Calculated properties

1. moly disulfide (MoS2) (R-3m, no. 166): rVV10 bulk modulus B 49 GPa [measured: MoS2 (P63/mmc): bulk modulus = 53.4 GPa]
2. MgZrPdAg (F-43m): DFT (PBEsol) bulk modulus B 119 GPa
3. TiTaFeCo (F-43m, no. 216): EAM (force field) bulk modulus B 162 GPa
4. B2 YPd: PET-MAD-S 1.6 (machine-learned potential) bulk modulus B 80 GPa
5. Co4Ni3 (I4/mmm, no. 139): MACE-MPA-0 (machine-learned potential) bulk modulus B 215 GPa
6. Ta8GaP3 (P422, no. 89): SevenNet-l3i5 (machine-learned potential) bulk modulus B 205 GPa
7. Nb2NiBi (P21/m): DFT (PBEsol) bulk modulus B 147 GPa
8. Cd3Hg2ZnS6 (P3m1, no. 156): Stillinger-Weber (force field) bulk modulus B 70 GPa
9. Y2S2Se (Immm, no. 71): DFT (PBEsol) bulk modulus B 54 GPa
10. TaCo2Ga (P4/mmm, no. 123): PET-OMat-S (machine-learned potential) bulk modulus B 181 GPa
11. NaInMoF6 (P312, no. 149): DFT (PBEsol) bulk modulus B 23 GPa
12. Li2NbVS4 (P-6m2, no. 187): DFT (PBEsol) bulk modulus B 88 GPa